We ran r²SCAN+rVV10 on Bi4Sb2Te9 (space group P-1) and found that its theoretical largest energy gap near the Fermi level is 0.530 eV and its theoretical gap between the highest occupied and lowest unoccupied levels is 0.530 eV.
When Se substituting for S in S (space group P3221) (1 in 27) is calculated with HSE06@PBE, the theoretical largest energy gap near the Fermi level is 3.438 eV and the theoretical gap between the highest occupied and lowest unoccupied levels is 3.438 eV. Measurements on undoped S (Fddd) find a band gap of 2.65 eV (298 K).
We ran PBE0 on GeSi2 (space group Pm) and found that its theoretical largest energy gap near the Fermi level is 1.807 eV and its theoretical gap between the highest occupied and lowest unoccupied levels is 1.807 eV.
We ran DFT (PBE) on the neutral Al_i defect in ScGaAl2O6 (space group R3) (40-atom supercell) and found that its theoretical largest energy gap near the Fermi level is 2.672 eV and its theoretical gap between the highest occupied and lowest unoccupied levels is 0.000 eV.